Simulation summary

[DFT-HSE06] B4 zinc oxide, N–Ag defect pair (N(O)–Ag(Zn)), charge +2, spin 1, about Cs symmetry, nucleus: Zn with 3 O at 1.91 to 1.93 Å and 1 N at 2.05 Å, 2.05 Å from the atom with the most spin (remark: rough, as it's sensitive to the k-mesh; the isotropic part lacks core polarization): principal ⁶⁷Zn hyperfine value (smallest in size) = 3.48 MHz, principal ⁶⁷Zn hyperfine value (middle in size) = 4.49 MHz, principal ⁶⁷Zn hyperfine value (largest in size) = 14.4 MHz